Mo2AsP (space group P-6m2)
functional: DFT-r2SCAN
ΘD (elastic): 534.2 K

beta-LiAl (space group Fd-3m)
functional: DFT-PBEsol
ΘD (elastic): 581.3 K

AlRuTi2 (space group P4/mmm)
functional: DFT-PBEsol
ΘD (elastic): 395.6 K

VNbCN (space group P3m1)
functional: DFT-PBEsol
ΘD (elastic): 725.9 K